First-principles data

Crystal	Symmetry	Functional	Result
monoclinic MnCoSi2	P2_1	r2SCAN	bulk resistivity times mean free path along the axis where the product is largest 64.5 ×10⁻¹⁶ Ω m²; degree of spin polarization of the current -21 %
tetragonal Ba4SbSe2	I4_1/amd	r2SCAN+rVV10	bulk resistivity times mean free path along the axis where the product is largest 126 ×10⁻¹⁶ Ω m²; degree of spin polarization of the current 59 %
La2PtCu5	Cmcm	r2SCAN	bulk resistivity times mean free path along the axis where the product is largest 35.4 ×10⁻¹⁶ Ω m²
monoclinic Th3Au2Si4	C2/m	r2SCAN	bulk resistivity times mean free path along the axis where the product is largest 51.5 ×10⁻¹⁶ Ω m²
tetragonal YMg2Ag3	P4/mmm	r2SCAN	bulk resistivity times mean free path along the axis where the product is largest 13.7 ×10⁻¹⁶ Ω m²
Fe2NbS3	P21/m	r2SCAN+rVV10	bulk resistivity times mean free path along the axis where the product is largest 495 ×10⁻¹⁶ Ω m²; degree of spin polarization of the current -8 %
monoclinic Sr2MgAu2	C2/m	r2SCAN	bulk resistivity times mean free path along the axis where the product is largest 28.0 ×10⁻¹⁶ Ω m²
La2PdPt3Sn4	P-4m2	r2SCAN	bulk resistivity times mean free path along the axis where the product is largest 33.6 ×10⁻¹⁶ Ω m²
Y5Ga2Sb2	Cmce	r2SCAN+rVV10	bulk resistivity times mean free path along the axis where the product is largest 122 ×10⁻¹⁶ Ω m²; degree of spin polarization of the current 80 %
orthorhombic MnTa2NbS8	Pmm2	r2SCAN+rVV10	bulk resistivity times mean free path along the axis where the product is largest 471 ×10⁻¹⁶ Ω m²
Y3Pd3Zn8	Immm	r2SCAN	bulk resistivity times mean free path along the axis where the product is largest 26.3 ×10⁻¹⁶ Ω m²
AgPd6Se8	R-3	r2SCAN	bulk resistivity times mean free path along the axis where the product is largest 33.5 ×10⁻¹⁶ Ω m²